First-principles data

Tl2Se3 (R-3m), (10-14) surface; r2SCAN+rVV10; surface energy 0.3 J m⁻²
(101)-oriented cadmium thioaluminate surface (I-42m, no. 121); r2SCAN+rVV10; surface energy 0.8 J m⁻²
(101)-oriented Mg2Cd5Be3S10 surface (I-4, no. 82); DFT-r2SCAN (remark: may be polar); surface energy 0.8 J m⁻²
(4-3-11)-oriented In2WN4 surface (R-3, no. 148); DFT-r2SCAN; surface energy 1.5 J m⁻²
(0001)-oriented Mn4Ni5Al3 surface (P3m1, no. 156); DFT-r2SCAN; surface energy 2.1 J m⁻²
KBaLuH6 (P-6m2), (20-21) surface; r2SCAN+rVV10; surface energy 0.6 J m⁻²
(010)-oriented BaSc4Ru2Sb surface (Cmcm, no. 63); r2SCAN+rVV10; surface energy 0.3 J m⁻²
(51-1)-oriented Y2Hf7N10 surface (C2/m, no. 12); DFT-r2SCAN; surface energy 1.4 J m⁻²
Sc2CoAl3 (P63/mmc), (11-20) surface; DFT-r2SCAN; surface energy 1.7 J m⁻²
(100)-oriented Ba2InBi2F surface (P212121, no. 19); r2SCAN+rVV10; surface energy 0.6 J m⁻²
TaSe3 (P21/m), (10-2) surface; r2SCAN+D4 (remark: perhaps lowered by a distortion); surface energy 0.2 J m⁻²
In7Ga8Al16IrO48 (P1), (101) surface; DFT-r2SCAN; surface energy 0.6 J m⁻²
(100)-oriented ZrRuBeSi surface (F-43m, no. 216); DFT-PBEsol (remark: may be polar); surface energy 1.6 J m⁻²
(122)-oriented TiNb3Re2B4 surface (Amm2, no. 38); DFT-r2SCAN; surface energy 3.2 J m⁻²
(001)-oriented Zn2InNbN4 surface (I-42m, no. 121); r2SCAN+rVV10; surface energy 1.9 J m⁻²
(001)-oriented Y3Cu4Si4 surface (Immm, no. 71); DFT-r2SCAN; surface energy 1.7 J m⁻²
(011)-oriented Ti7Ta2O7N2 surface (Amm2, no. 38); DFT-r2SCAN; surface energy 2.4 J m⁻²
(120)-oriented B5AsP4 surface (I-4, no. 82); r2SCAN+rVV10; surface energy 2.2 J m⁻²
BeZnP4 (P41), (112) surface; DFT-r2SCAN (remark: may be polar); surface energy 1.0 J m⁻²
(211)-oriented barite-type barium chromate surface, no spin; r2SCAN+U; surface energy 0.4 J m⁻²
(110)-oriented nickel dinitrate surface (I41/a, no. 88); r2SCAN+U; surface energy 0.3 J m⁻²
(111)-oriented ScB4 surface (P4/mbm, no. 127); DFT-r2SCAN; surface energy 1.8 J m⁻²
(103)-oriented Sc2ZrN surface (Immm, no. 71); DFT-r2SCAN; surface energy 1.4 J m⁻²
(001)-oriented BiNb2S4 surface (C2, no. 5); r2SCAN+rVV10; surface energy 0.5 J m⁻²